{"formula": "amorphous Sc0.7Zr0.3O1N0.43 on Ge", "xc": "dielectric-dependent PBE0", "remark": "a learned potential made the glass; this method failed its lab check", "computed insulator band gap [eV]": 3.886}
{"formula": "NbB₂(0001) (P6/mmm)/Sr₃P₄(100) (Fdd2)", "xc": "r2SCAN+rVV10", "remark": "this method failed a lab check: work of separation", "work of separation W_sep [J m⁻²]": 2.68}
{"formula": "CdS(0001)–V₂C interface", "xc": "r2SCAN with HSE06 band edges", "remark": "this method failed its lab check", "electron Schottky barrier [eV]": 0.10, "hole Schottky barrier [eV]": 2.06}
{"formula": "Ir(111) on a LaOCl(001) substrate", "xc": "r2SCAN+rVV10", "interfacial separation [Å]": 2.47}
{"formula": "Fm-3m GeTe(100) on P63/mmc InGaO3(11-20)", "xc": "r2SCAN+rVV10", "work of separation W_sep [J m⁻²]": 1.05, "shortest interatomic distance across the interface [Å]": 1.97, "interfacial dipole [eV]": 0.37}
{"formula": "substitutional Sn on the Si site at the C54-TiSi₂(311)/Si(111) interface", "case": "sheet concentration of 1.3×10¹⁴ atoms/cm²", "xc": "hybrid DFT (HSE06)", "remark": "the contact is strongly strained; an idealized interface; the same calculation in r2SCAN failed its lab check", "site energy w.r.t. the main interface site (substitutional, bulk-like Si) [eV]": 0.48, "energy at the substitutional site in the third Si atomic layer relative to the main interface site [eV]": 0.28, "energy for Si-site substitution in the second atomic layer of Si with respect to the main interfacial site [eV]": 0.02, "total energy with the impurity replacing Si in the first atomic layer of Si minus that with it at the main interface site [eV]": 0.00, "relative substitution energy, Si site, C54-TiSi₂ bulk, vs. main interface site [eV]": 0.82}
{"formula": "amorphous Lu2O3 on InSb", "xc": "r2SCAN with hybrid band edges", "remark": "a learned potential made the glass; this method failed its lab check", "electron tunneling barrier [eV]": 2.969, "hole tunneling barrier [eV]": 2.509}
{"formula": "N substituting for Ge at the interface between GaAs and the Ge(110) substrate", "case": "sheet concentration of 1.46×10¹⁴ atoms/cm²", "xc": "hybrid DFT (HSE06)", "site energy w.r.t. the main interface site (substitutional, bulk-like Ge) [eV]": 0.33, "total energy with the impurity replacing Ge in the first atomic layer of Ge minus that with it at the main interface site [eV]": 0.00}
{"formula": "F as an interstitial at the interface of C54-TiSi2(111) on Si(001)", "case": "0.56×10¹⁴ per cm²", "xc": "DFT (r2SCAN)", "remark": "another sort of site lies lower; an idealized interface; this method failed its lab check", "interface segregation energy E_seg with respect to bulk Si [eV]": -1.93, "segregation energy from bulk C54-TiSi₂ [eV]": -3.14, "ΔΦ_Bn (doped − undoped) [eV]": 0.02}
{"formula": "Al₀.₆Si₀.₄O₁.₇/InAlAs₂ gate stack", "xc": "DFT (r2SCAN)", "remark": "a learned potential made the glass; this method failed its lab check", "insulator density [g/cc]": 2.423, "electronic dielectric constant of the gate insulator": 2.313}
{"formula": "Cu₂SiS₃(010) (Cc)/Lu₂WO₆(001) (P2/c)", "xc": "r2SCAN+rVV10", "work of separation W_sep [J m⁻²]": 1.61, "shortest interatomic distance across the interface [Å]": 1.63, "interfacial dipole [eV]": 1.21}
{"formula": "AlN(0001̄)–NiBi₂ interface", "xc": "DFT (r2SCAN)", "specific interfacial energy [J m⁻²]": 2.15}